Calculated properties

HSE06 ΔSCF on r2SCAN geometries predicts that a Ga atom (neighbours O at 1.84, 1.85 and 1.87 Å; H at 1.65 Å; nearest metal Ga at 2.98 Å; 1.65 Å from the defect) at an O vacancy holding two H (charge 0; as two H on metals; the missing O was bonded to 3 Ga; nearest metals Ga at 1.6 Å, Ga at 2.1 Å, Ga at 2.4 Å, In at 3.3 Å and Ga at 3.4 Å) in amorphous In-Ga oxide (In:Ga = 1:1) (remark: not checked against measurements; a learned potential made the glass; includes a lasting rearrangement of the glass) has a core-level Ga 2p binding-energy shift (relative to its element's mean in the defect-free film) of 0.25 eV.

LAK ΔSCF on r2SCAN geometries gives a Ga atom (neighbours O at 1.87, 1.87 and 1.91 Å; H at 1.51 Å; nearest metal In at 2.96 Å; 1.51 Å from the defect) at an O vacancy with one H 4.0 Å away (charge -1; as H on metal; the missing O was bonded to 2 In and 1 Ga; the metals nearest to the vacant site are Zn at 1.7 Å, In at 2.0 Å, In at 2.5 Å, Zn at 3.0 Å and Ga at 3.5 Å) in amorphous InGaZnO4 (cooled at 270 K/ps) (remark: not checked against measurements; a learned potential made the glass; it may ionize in a larger cell; metals trap two of the electrons, and in HSE06 such forms are almost never as stable as charge +1; without the cell's charged background, about 0.2 eV higher per unit of positive charge) a core-level Ga 2p binding-energy shift (relative to its element's mean in the defect-free film) of -0.20 eV.

r2SCAN ΔSCF predicts that a Ga atom (with a share of the trapped electrons; neighbours O at 1.79, 1.99 and 2.15 Å; nearest metal In at 2.63 Å; 1.9 Å from the defect) at an O vacancy holding one H (charge -1; as H on metal; the missing O was bonded to 1 In and 2 Ga; nearest metals In at 1.7 Å, Ga at 1.9 Å, Ga at 1.9 Å, Ga at 3.2 Å and Ga at 3.6 Å) in amorphous In-Ga-Zn oxide (In:Ga:Zn = 1:4:1) (remark: not checked against measurements; a learned potential made the glass; metals trap two of the electrons, and in HSE06 such forms are almost never as stable as charge +1; without the cell's charged background, about 0.2 eV higher per unit of positive charge) has a core-level Ga 2p binding-energy shift (relative to its element's mean in the defect-free film) of -0.56 eV.

r2SCAN ΔSCF gives the nearest metal to an H on metal at an O vacancy holding one H (charge +1) in amorphous gallium zinc oxide with an atomic Ga:Zn ratio of 5:1 (remark: not checked against measurements; a learned potential made the glass; without the cell's charged background, about 0.2 eV higher per unit of positive charge; some sites include a lasting rearrangement of the glass) a core-level Ga 2p binding-energy shift (relative to its element's mean in the defect-free film, mean over 24 sites where that is Ga) of 0.08 eV, a core-level Ga 2p binding-energy shift (relative to its element's mean in the defect-free film, lowest of 24 sites where that is Ga) of -0.62 eV and a core-level Ga 2p binding-energy shift (relative to its element's mean in the defect-free film, highest of 24 sites where that is Ga) of 0.66 eV.

LAK ΔSCF on r2SCAN geometries gives a Ga atom (with a share of the trapped electrons; neighbours O at 1.88, 1.97 and 1.99 Å; nearest metal Ga at 2.63 Å; 1.53 Å from the defect) at an O vacancy (charge 0; the missing O was bonded to 3 Ga; nearest metals Ga at 1.5 Å, Ga at 1.7 Å, Ga at 1.9 Å, Ga at 3.6 Å and Ga at 3.6 Å) in amorphous In-Ga oxide (In:Ga = 1:5) (remark: not checked against measurements; a learned potential made the glass) a core-level Ga 2p binding-energy shift (relative to its element's mean in the defect-free film) of -0.35 eV.

PBEsol ΔSCF on r2SCAN geometries predicts that arsenic on the gallium site in gallium phosphide (GaP) (charge +2, atom: Ga with 4 P at 2.34 to 2.42 Å, 3.9 Å from the defect) (remark: such values missed their lab check, which had only other elements; metastable, as the same atoms form a lower defect; one k-point can split like atoms by about 0.3 eV) has a core-level Ga 2p binding-energy shift (relative to the perfect crystal) of 0.61 eV.

r2SCAN ΔSCF gives a Ga atom (with a share of the trapped electrons; neighbours O at 1.86, 1.93 and 2.12 Å; nearest metal In at 2.74 Å; 1.73 Å from the defect) at an O vacancy holding one H (charge -1; as H on metal; the missing O was bonded to 1 In and 2 Ga; nearest metals Ga at 1.7 Å, Ga at 1.9 Å, In at 2.2 Å, In at 3.2 Å and Ga at 3.5 Å) in amorphous indium gallium oxide with an atomic In:Ga ratio of 1:2 (remark: not checked against measurements; a learned potential made the glass; the structure isn't a minimum in HSE06; metals trap two of the electrons, and in HSE06 such forms are almost never as stable as charge +1; without the cell's charged background, about 0.2 eV higher per unit of positive charge) a core-level Ga 2p binding-energy shift (relative to its element's mean in the defect-free film) of -0.27 eV.

LAK ΔSCF on r2SCAN geometries gives a Ga atom (neighbours O at 1.84, 1.87, 1.95 and 2.31 Å; H at 1.67 Å; nearest metal Ga at 3.15 Å; 1.67 Å from the defect) at an O vacancy holding one H (charge +1; as H on metal; the missing O was bonded to 3 Ga; nearest metals Ga at 1.7 Å, Ga at 2.1 Å, Ga at 2.3 Å, Ga at 3.3 Å and Ga at 3.3 Å) in amorphous Ga2O3 (remark: not checked against measurements; a learned potential made the glass; without the cell's charged background, about 0.2 eV higher per unit of positive charge) a core-level Ga 2p binding-energy shift (relative to its element's mean in the defect-free film) of 0.22 eV.

r2SCAN ΔSCF gives a Ga atom (neighbours O at 1.81, 1.83, 1.87 and 1.88 Å; nearest metal In at 2.93 Å; 3.88 Å from the defect) at interstitial H (charge +1; as a hydroxyl; nearest metals Ga at 2.3 Å, Ga at 2.6 Å, In at 2.6 Å, In at 3.0 Å and Ga at 3.0 Å) in a-In–Ga–Zn–O with cation ratio In:Ga:Zn = 2:3:1 (remark: not checked against measurements; a learned potential made the glass; without the cell's charged background, about 0.2 eV higher per unit of positive charge) a core-level Ga 2p binding-energy shift (relative to its element's mean in the defect-free film) of -0.03 eV.

HSE06 ΔSCF on r2SCAN geometries predicts that a Ga atom (neighbours O at 1.82, 1.82 and 1.87 Å; H at 1.66 Å; nearest metal Ga at 3.05 Å; 1.66 Å from the defect) at an O vacancy holding one H (charge +1; as H on metal; the missing O was bonded to 2 Ga and 1 Zn; nearest metals Ga at 1.8 Å, Zn at 2.0 Å, Ga at 2.8 Å, Ga at 3.5 Å and Ga at 3.6 Å) in amorphous gallium zinc oxide with an atomic Ga:Zn ratio of 1:1 (remark: not checked against measurements; a learned potential made the glass; without the cell's charged background, about 0.2 eV higher per unit of positive charge) has a core-level Ga 2p binding-energy shift (relative to its element's mean in the defect-free film) of 0.44 eV.

r2SCAN ΔSCF gives a Ga atom (neighbours O at 1.86, 1.90 and 1.93 Å; H at 1.54 Å; nearest metal Ga at 3.21 Å; 1.54 Å from the defect) at interstitial H (charge -1; as H on metal; nearest metals Ga at 1.5 Å, Ga at 2.6 Å, Ga at 2.8 Å, Ga at 3.4 Å and Zn at 3.4 Å) in a-In–Ga–Zn–O with cation ratio In:Ga:Zn = 1:2:1 (remark: not checked against measurements; a learned potential made the glass; usually not the lowest form at this charge; includes a lasting rearrangement of the glass; without the cell's charged background, about 0.2 eV higher per unit of positive charge) a core-level Ga 2p binding-energy shift (relative to its element's mean in the defect-free film) of -0.10 eV.

r2SCAN ΔSCF on HSE06 geometries predicts that a Ga atom (bonded to 4 O at 1.81 to 2.00 Å; 2.6 Å from the defect's centre; 4.6 Å into the amorphous InGaZnO4 from the interface) at a Ga vacancy with added 2 H (charge +1; 2.1 Å into the amorphous InGaZnO4 from the interface) in a stack of amorphous SiO2 on an amorphous InGaZnO4 substrate (remark: atoms' shifts narrowly missed their lab check; one small model of the interface; includes a wider rearrangement of the stack; an unsure alignment; atoms move off their sites) has a core-level Ga 2p binding-energy shift (relative to the mean line inside the amorphous InGaZnO4 without the defect) of 0.92 eV.

r2SCAN ΔSCF predicts that a Ga atom (with a share of the trapped electrons; neighbours O at 1.92, 1.93 and 1.94 Å; nearest metal Zn at 2.49 Å; 1.62 Å from the defect) at an O vacancy holding one H (charge -1; as H on metal; the missing O was bonded to 1 Ga and 2 Zn; nearest metals Ga at 1.6 Å, Zn at 1.7 Å, Zn at 2.3 Å, Zn at 3.1 Å and Zn at 3.2 Å) in a-In–Ga–Zn–O with cation ratio In:Ga:Zn = 1:1:4 (remark: not checked against measurements; a learned potential made the glass; metals trap two of the electrons, and in HSE06 such forms are almost never as stable as charge +1; without the cell's charged background, about 0.2 eV higher per unit of positive charge) has a core-level Ga 2p binding-energy shift (relative to its element's mean in the defect-free film) of -0.41 eV.

r2SCAN ΔSCF on HSE06 geometries predicts that a Ga atom (bonded to 4 N at 1.92 to 1.95 Å; 3.8 Å from the defect's centre; 6.2 Å into the GaN from the interface at the Ga face (0001) of GaN) at interstitial H (charge -1; 2.9 Å into the GaN from the interface at the Ga face (0001) of GaN) in a stack of epitaxial Al0.25Ga0.75N constrained to the in-plane lattice of its GaN(0001) substrate (remark: atoms' shifts narrowly missed their lab check; one small model of the interface; the alloy is an ordered stand-in) has a core-level Ga 2p binding-energy shift (relative to the mean line inside the GaN without the defect) of -0.44 eV.

HSE06 ΔSCF on r2SCAN geometries predicts that a Ga atom (neighbours O at 1.87, 1.89, 1.90 and 1.93 Å; H at 1.86 Å; nearest metal In at 3.12 Å; 1.86 Å from the defect) at an O vacancy holding one H (charge -1; as H on metal; the missing O was bonded to 2 In and 1 Ga; nearest metals Ga at 1.9 Å, In at 2.1 Å, In at 2.3 Å, In at 3.2 Å and Ga at 3.3 Å) in amorphous indium gallium oxide with an atomic In:Ga ratio of 2:1 (remark: not checked against measurements; a learned potential made the glass; metals trap two of the electrons, and in HSE06 such forms are almost never as stable as charge +1; without the cell's charged background, about 0.2 eV higher per unit of positive charge) has a core-level Ga 2p binding-energy shift (relative to its element's mean in the defect-free film) of -0.06 eV.

r2SCAN ΔSCF predicts that a Ga atom (neighbours O at 1.88, 1.90, 1.98, 1.99 and 2.08 Å; nearest metal Ga at 2.95 Å; 2.54 Å from the defect) at interstitial H (charge +1; as a hydroxyl; nearest metals Ga at 2.5 Å, Ga at 2.5 Å, Ga at 3.3 Å, Zn at 3.4 Å and Ga at 3.5 Å) in amorphous In-Ga-Zn oxide (In:Ga:Zn = 1:3:2) (remark: not checked against measurements; a learned potential made the glass; without the cell's charged background, about 0.2 eV higher per unit of positive charge) has a core-level Ga 2p binding-energy shift (relative to its element's mean in the defect-free film) of 0.72 eV.

r2SCAN ΔSCF gives selenium on the arsenic site paired with carbon on the arsenic site in gallium arsenide (GaAs) (charge 0, atom: Ga with 1 C at 2.02 Å, 2 As at 2.49 Å and 1 Se at 2.69 Å, 2.0 Å from the defect) (remark: such values missed their lab check, which had only other elements; one k-point can split like atoms by about 0.3 eV) a core-level Ga 2p binding-energy shift (relative to the perfect crystal) of 0.24 eV, an initial-state part of the Ga 2p shift (relative to the perfect crystal) of 0.12 eV and a final-state (screening) part of the Ga 2p shift (relative to the perfect crystal) of 0.12 eV.

r2SCAN ΔSCF predicts that a Ga atom (neighbours O at 1.93, 1.95, 1.96, 1.99, 2.03 and 2.16 Å; nearest metal Ga at 2.90 Å) in amorphous indium gallium oxide with an atomic In:Ga ratio of 3:1 (defect-free, quenched sample 8) (remark: not checked against measurements; a learned potential made the glass) has a core-level Ga 2p binding-energy shift (relative to its element's mean in the defect-free film) of -0.15 eV.

LAK ΔSCF on r2SCAN geometries gives a Ga atom (neighbours O at 1.84, 1.89 and 1.89 Å; H at 1.56 Å; nearest metal Zn at 3.15 Å; 1.56 Å from the defect) at an O vacancy holding two H (charge 0; as two H on metals; the missing O was bonded to 2 Ga and 1 Zn; nearest metals Ga at 2.0 Å, Zn at 2.0 Å, Ga at 2.3 Å, Ga at 3.2 Å and Ga at 3.2 Å) in amorphous gallium zinc oxide with an atomic Ga:Zn ratio of 2:1 (remark: not checked against measurements; a learned potential made the glass) a core-level Ga 2p binding-energy shift (relative to its element's mean in the defect-free film) of -0.22 eV.

r2SCAN ΔSCF gives a Ga atom (with a share of the trapped electrons; neighbours O at 1.87, 1.89 and 1.94 Å; nearest metal Zn at 2.34 Å; 2.52 Å from the defect) at interstitial H (charge -1; as a hydroxyl; nearest metals Ga at 2.3 Å, Zn at 2.5 Å, Ga at 2.5 Å, Ga at 2.8 Å and Zn at 3.0 Å) in amorphous In-Ga-Zn oxide (In:Ga:Zn = 1:1:2) (remark: not checked against measurements; a learned potential made the glass; metals trap two of the electrons, and in HSE06 such forms are almost never as stable as charge +1; includes a lasting rearrangement of the glass; without the cell's charged background, about 0.2 eV higher per unit of positive charge) a core-level Ga 2p binding-energy shift (relative to its element's mean in the defect-free film) of -0.74 eV.

PBEsol ΔSCF on HSE06 geometries gives a Ga atom (bonded to 4 O at 1.79 to 1.94 Å; 2.4 Å from the defect's centre; 1.1 Å into the amorphous In3GaZn2O8 from the interface) at an O vacancy (charge +2; 0.5 Å into the amorphous In3GaZn2O8 from the interface) in a stack of amorphous HfO2 on an amorphous In3GaZn2O8 substrate (remark: atoms' shifts narrowly missed their lab check; one small model of the interface; includes a wider rearrangement of the stack) a core-level Ga 2p binding-energy shift (relative to the mean line inside the amorphous In3GaZn2O8 without the defect) of 0.44 eV, an initial-state part of the Ga 2p shift (relative to the mean line inside the amorphous In3GaZn2O8 without the defect) of 0.52 eV and a final-state (screening) part of the Ga 2p shift (relative to the mean line inside the amorphous In3GaZn2O8 without the defect) of -0.08 eV.

HSE06 ΔSCF on r2SCAN geometries predicts that Ga on Zr's site next to interstitial F in monoclinic ZrO2 (P21/c) (charge 0, on the O site with 3 Zr at 2.05 to 2.16 Å, atom: Ga with 5 O at 1.91 to 2.34 Å, part of the defect) (remark: such values missed their lab check, which had only other elements) has a core-level Ga 2p binding-energy shift (relative to Ga on Zr's site at charge -1) of 0.36 eV.